First-principles data

a-GaZnO (Ga:Zn = 1:1), Zn atom (neighbours O at 1.91, 1.96, 1.99 and 2.17 Å; nearest metal Ga at 2.85 Å; 4.55 Å from the defect) at an O vacancy (charge +1; the missing O was bonded to 2 Ga and 1 Zn; nearest metals Ga at 1.8 Å, Zn at 2.5 Å, Ga at 2.7 Å, Zn at 3.6 Å and Ga at 3.7 Å) / LAK on r2SCAN geometries (remark: a learned potential made the glass; this form is never the stable one in HSE06) / local s spin magnetization inside the PAW sphere 0.003 electrons / p-orbital spin population in the atom's PAW sphere 0.002 electrons / n<sub>d</sub>↑ − n<sub>d</sub>↓ in the atom's PAW sphere 0.001 electrons
amorphous mixed oxide of indium, gallium and zinc in the atomic proportions 1:4:1, In atom (neighbours O at 2.05, 2.11, 2.15, 2.19 and 2.20 Å; nearest metal Ga at 2.81 Å; 2.18 Å from the defect) at an O vacancy (charge +1; the missing O was bonded to 1 In and 2 Ga; nearest metals Ga at 1.7 Å, In at 2.2 Å, Ga at 2.7 Å, In at 3.4 Å and Ga at 3.4 Å) / r²SCAN (remark: a learned potential made the glass; this form is never the stable one in HSE06) / local s spin magnetization inside the PAW sphere 0.021 electrons / p-orbital spin population in the atom's PAW sphere 0.016 electrons / n<sub>d</sub>↑ − n<sub>d</sub>↓ in the atom's PAW sphere 0.007 electrons
amorphous InGaZnO4 of low density (5.53 g/cm³), In atom (neighbours O at 2.08, 2.09, 2.12, 2.16 and 2.18 Å; nearest metal Zn at 2.94 Å; 5.31 Å from the defect) at an O vacancy (charge +1; the missing O was bonded to 3 In and 1 Zn; nearest metals In at 1.9 Å, Zn at 2.2 Å, In at 2.5 Å, In at 2.8 Å and In at 2.9 Å) / r²SCAN (remark: a learned potential made the glass; this form is never the stable one in HSE06) / local s spin magnetization inside the PAW sphere 0.005 electrons / p-orbital spin population in the atom's PAW sphere 0.003 electrons / n<sub>d</sub>↑ − n<sub>d</sub>↓ in the atom's PAW sphere 0.001 electrons
amorphous mixed oxide of indium, gallium and zinc in the atomic proportions 1:1:2, Zn atom (neighbours O at 1.94, 1.97, 1.99 and 2.08 Å; nearest metal Ga at 2.77 Å; 3.69 Å from the defect) at an O vacancy (charge +1; the missing O was bonded to 2 In and 1 Ga; nearest metals Ga at 1.8 Å, In at 2.2 Å, In at 2.2 Å, Ga at 3.3 Å and Ga at 3.5 Å) / LAK on r2SCAN geometries (remark: a learned potential made the glass; it may ionize in a larger cell; this form is never the stable one in HSE06) / local s spin magnetization inside the PAW sphere 0.004 electrons / p-orbital spin population in the atom's PAW sphere 0.001 electrons / n<sub>d</sub>↑ − n<sub>d</sub>↓ in the atom's PAW sphere 0.002 electrons